We ran DFT-HSE06 on rhombohedral CsK3CdAsP [R3m, rhombohedral] and found that its calculated VBM–CBM gap is 1.25 eV.
We ran DFT-r2SCAN on the (301) surface plane of tetragonal Pd8Si [I4/mmm, tetragonal] and found that its surface energy γ is 1.39 J/m².
We ran DFT-r2SCAN on orthorhombic CoNi2 [Pnma, orthorhombic] and found that its shear modulus μ is 86 GPa and its E is 229 GPa.
When monoclinic Ga8Si [P2_1/c, monoclinic] is calculated with DFT-r2SCAN, the cell volume per atom is 19.4 Å³ per atom.
When tetragonal Sr5O3 [P4/nmm, tetragonal] is calculated with DFT-r2SCAN, the net magnetic moment μ is 0.00 μB/atom.
We ran DFT-r2SCAN on trigonal Tl3LuCd4Zn6Mn2Sc2S18 [P-3m1, trigonal] and found that its enthalpy of formation is -1.14 eV/atom.
When orthorhombic CuFeO(AsO4) [Pnma, orthorhombic] is calculated with DFT-r2SCAN, the stabilization energy of the best altermagnetic state over the best non-altermagnetic state is -31.8 meV per magnetic atom.
We ran DFT-r2SCAN on the (211) surface plane of tetragonal HfFe4P2 [P4_2/mnm, tetragonal] and found that its work function is 4.35 eV.